## Ca2Zn5O7 [R3m]
DFT-PBEsol results
remark: doubtful
average high-frequency dielectric constant: 4.699
long-wavelength refractive index n∞ averaged over polarisation directions: 2.168

## KAg2PO3S [Cm]
r2SCAN+D3(BJ) results
average high-frequency dielectric constant: 4.186
long-wavelength refractive index n∞ averaged over polarisation directions: 2.046

## BaNbSbO6 [Cm]
DFT-r2SCAN results
average high-frequency dielectric constant: 3.686
long-wavelength refractive index n∞ averaged over polarisation directions: 1.920

## Ag2ZrF6 [P-31m]
DFT (LDA) results
average high-frequency dielectric constant: 2.887
long-wavelength refractive index n∞ averaged over polarisation directions: 1.699
optical birefringence (extraordinary minus ordinary): 0.000